r2SCAN predicts that HfZrIr2Sb2 (P-42m) has a bulk modulus B<sub>0</sub> of 152 GPa.
SevenNet-0 (machine-learned potential) gives the strontium palladium arsenide SrPdAs (No. 63) a bulk modulus B<sub>0</sub> of 61 GPa.
PBEsol gives BaGeAs<sub>2</sub> (No. 122) a bulk modulus B<sub>0</sub> of 43 GPa.
PBEsol gives the tantalum niobium telluride Ta<sub>2</sub>Nb<sub>3</sub>Te<sub>4</sub> (No. 8) a bulk modulus B<sub>0</sub> of 103 GPa.
PBEsol predicts that Ta3V2C5 (I4/mmm) has a bulk modulus B<sub>0</sub> of 329 GPa.
EAM (force field) predicts that intermetallic Fe<sub>2</sub>Co<sub>4</sub>PdPt<sub>5</sub> (No. 8) has a bulk modulus B<sub>0</sub> of 210 GPa.
PET-OMAD-S (machine-learned potential) gives Ge<sub>5</sub>Si (No. 12) a bulk modulus B<sub>0</sub> of 68 GPa.
PET-MAD-S 1.6 (machine-learned potential) gives RbTlIn<sub>2</sub>I<sub>3</sub>Cl (No. 6) a bulk modulus B<sub>0</sub> of 10 GPa.
Stillinger-Weber (force field) predicts that Cd<sub>2</sub>Zn<sub>4</sub>STe<sub>5</sub> (No. 8) has a bulk modulus B<sub>0</sub> of 54 GPa.
EAM (force field) gives intermetallic Pd<sub>3</sub>Au<sub>3</sub>Cu<sub>2</sub> (No. 71) a bulk modulus B<sub>0</sub> of 158 GPa.
rVV10 predicts that H<sub>3</sub>CdSI<sub>3</sub> (No. 1) has a bulk modulus B<sub>0</sub> of 11 GPa.
PBEsol predicts that NaSr2Pb2B3N6 (Fmmm) has a bulk modulus B<sub>0</sub> of 81 GPa.
PBEsol predicts that GaB2P3 (Imm2) has a bulk modulus B<sub>0</sub> of 133 GPa.
PET-OMat-S (machine-learned potential) predicts that the magnesium cadmium zinc telluride MgCdZnTe<sub>3</sub> (No. 8) has a bulk modulus B<sub>0</sub> of 36 GPa.
PBEsol gives the scandium aluminum indium nitride Sc<sub>4</sub>AlInN<sub>6</sub> (No. 65) a bulk modulus B<sub>0</sub> of 209 GPa.
EAM (force field) predicts that intermetallic TaW<sub>2</sub>Mo<sub>4</sub> (No. 8) has a bulk modulus B<sub>0</sub> of 275 GPa.